First-principles data

crystal  symmetry  case  functional  adsorption energy of whole H2O in r2SCAN [eV]
CaLa2Sb2  P4/mbm  (100) surface  r2SCAN  -0.87
Th6Mn23-type Zr$_6$Fe$_{23}$(100) surface  Fm$\bar{3}$m, #225  -  r2SCAN  -0.88
Hf2TiSi2  P4/mbm  (201) surface  r2SCAN  -0.92
Ta$_3$In(110) surface  Pm$\bar{3}$n, #223  -  r2SCAN  -1.20
Ag$_2$ZnSiTe$_4$(102) surface  I$\bar{4}$2m, #121  -  r2SCAN  -0.85
Nb$_3$Mo(110) surface  Fm$\bar{3}$m, #225  -  r2SCAN  -0.68
Ta$_4$FeSi(211) surface  P4/mcc, #124  -  r2SCAN  -1.20
Pd$_8$Ga$_2$P(201) surface  C2/m, #12  -  r2SCAN  -0.52
ordered Ta$_{0.5}$Nb$_{0.5}$(001) surface  Cmmm, #65  -  r2SCAN  -0.70
Ta$_2$Ni$_3$Si(0001) surface  P6$_3$/mmc, #194  -  r2SCAN  -1.11
Ca$_2$Au$_3$Ga$_5$(101) surface  Ibam, #72  -  r2SCAN  -0.80
YZr(100) surface  Pbcm, #57  -  r2SCAN  -0.78